Calculated properties

When Ir3Co4 (space group R3m) (-1% [1-100] uniaxial strain) is calculated with r2SCAN meta-GGA, the total magnetic moment per atom is 1.17 Bohr magnetons per atom. We ran HSE12 on PuNTe (space group P4/nmm) (+1% biaxial strain in the (001) plane) and found that its total magnetic moment per atom is 1.17 Bohr magnetons per atom. When InMn2Rh3 (space group P4/mmm) (-1.6% [001] uniaxial strain) is calculated with BLYP, the total magnetic moment per atom is 1.38 Bohr magnetons per atom. When Ta2MnS2Se4 (space group P3m1) (antiferromagnetic order between adjacent (0001) planes) is calculated with r2SCAN+rVV10, the total magnetic moment per atom is 0.00 Bohr magnetons per atom. When Sc2Fe3Ir (space group R-3m) (UUD spin structure) is calculated with HSE06 hybrid DFT, the total magnetic moment per atom is 0.28 Bohr magnetons per atom. When CoC4N2H4Br2 (space group Cmmm) is calculated with rVV10, the total magnetic moment per atom is 0.08 Bohr magnetons per atom. We ran DFT-LDA on Co5Al (space group P-62m) (at p = 2 GPa) and found that its total magnetic moment per atom is 1.01 Bohr magnetons per atom. When tetragonal Sr3Ru2O7 is calculated with DFT (PBEsol), the total magnetic moment per atom is 0.29 Bohr magnetons per atom. We ran BEEF-vdW on GdSH (space group P4/nmm) (at p = 4 GPa) and found that its total magnetic moment per atom is 2.33 Bohr magnetons per atom. We ran HSE06 hybrid DFT on Co4Pd (space group R-3m) and found that its total magnetic moment per atom is 1.59 Bohr magnetons per atom. When Fe7Pt (space group Cmmm) (cell parameters taken from Fe7Ni) is calculated with DFT (PBEsol), the total magnetic moment per atom is 1.91 Bohr magnetons per atom. When Fe5Ga (space group P4/mmm) is calculated with DFT (PBEsol), the total magnetic moment per atom is 1.70 Bohr magnetons per atom. We ran r2SCAN meta-GGA on Zr3IrCo2 (space group P-3m1) (cell parameters taken from Ti3IrCo2) (remark: doubtful) and found that its total magnetic moment per atom is 0.43 Bohr magnetons per atom. When TiAu2In (space group P4/mmm) is calculated with WC, the total magnetic moment per atom is 0.19 Bohr magnetons per atom. When ErOF (space group R-3m) (+2% equibiaxial strain in (0001)) is calculated with DFT-LDA, the total magnetic moment per atom is 1.00 Bohr magnetons per atom. We ran r2SCAN meta-GGA on VMnPd6 (space group P4/mmm) and found that its total magnetic moment per atom is 0.69 Bohr magnetons per atom.